Computed values

| Formula | System | Method | Remark | Result |
|---|---|---|---|---|
| L12 Pt3Zn | - | r²SCAN + Boltzmann transport with electron-phonon scattering | this method missed its lab check on Hall coefficients for a constant mean free path | ordinary weak-field Hall coefficient at 295 K (negative if electron-like) 0.815 ×10⁻¹⁰ m³/C; phonon-limited Hall mobility at 295 K 5.5 cm²/(V s) |
| amorphous Ga-Zn oxide (Ga:Zn = 1:5) | Zn atom (bonded to 4 O; 3.73 Å from the defect) at an O vacancy (charge +2; the missing O was bonded to 1 Ga and 3 Zn; nearest metals Zn at 2.3 Å, Zn at 2.4 Å, Ga at 2.7 Å, Zn at 2.7 Å and Zn at 3.2 Å) | LAK on r²SCAN geometries | such values missed their lab check; a learned potential made the glass | quadrupole coupling C_Q of ⁶⁷Zn 15.4 MHz |
| thermal ALD of TaN on N-terminated ε-TaN(10-11) from TaF5, then NH3 | doses: 10 Pa for 2 s then 100 Pa for 10 s, with 5 s purges | a mean-field microkinetic model on RPBE//rev-vdW-DF2 (worse than guessing on published processes) | this model missed its lab check; the model lacks some of a nitride's states, so a lack of growth may be false; no growth of TaN; that may be false, as this functional puts deposition too far uphill; not yet steady | net N growth per cycle (200 °C) 0.00 atoms/nm²; net Ta growth per cycle (200 °C) 0.00 atoms/nm² |
| the reaction CHCCHC* → CHCCC* + H* on Al-terminated θ-CuAl2(001) | - | RPBE//rev-vdW-DF2 | not checked against measurements; the surface itself rearranges | reaction energy (each species adsorbed separately) 0.16 eV |
| reaction MoCp(CO)2(NO)* → Mo(cyclo[CCHCHCHCH])(CO)2(NO)* + H* on Mo(110) precovered with 1.1 (Cp) per nm² | supercell area of 1.75 nm² | rev-vdW-DF2 | this method missed its lab check on clean surfaces' barriers; it may split as it lands; the barrier may be too high, as the path starts above the reactants' lowest state | activation barrier from the adsorbed reactant 2.21 eV |
| gaseous RuH(PF3)2 | name: hydridobis(trifluorophosphine)ruthenium | ωB97M-V//ωB97X-D3(BJ) | - | ground-state spin multiplicity 2 |
| Ru(0001) with one hcp-bound O atom per four top-layer Ru atoms (2×2 periodicity) | surface Ru atom (bonded to 9 Ru, and to O of the adsorbate; 1.2 Å below the adsorbate-free surface's top heavy atom) beside intact adsorbed CF3COOH, surface concentration Γ = 0.99 nm⁻² | r²SCAN on r²SCAN+rVV10 geometries | - | Bader charge of Ru (ground state) 0.17 e; Bader charge of Ru (with the core hole, counting its charge) -0.13 e |
| amorphous InGaZnO4 (cooled at 3 K/ps) | Ga atom (neighbours O at 1.83, 1.84, 1.84 and 1.92 Å; nearest metal Zn at 3.16 Å; 2.75 Å from the defect) at interstitial H (charge 0; as H on metal; nearest metals Zn at 1.8 Å, Ga at 2.7 Å, Zn at 2.8 Å, Ga at 3.1 Å and Ga at 3.2 Å) | HSE06 on r²SCAN geometries | a learned potential made the glass; this method's Ga and In couplings were 30 to 70% too small in two measured radicals; the isotropic part lacks core polarization; this form is never the stable one in HSE06 | isotropic ⁶⁹Ga hyperfine coupling -20.5 MHz; principal ⁶⁹Ga hyperfine value (smallest in size) -19.5 MHz; principal ⁶⁹Ga hyperfine value (middle in size) -20.9 MHz; principal ⁶⁹Ga hyperfine value (largest in size) -21.0 MHz |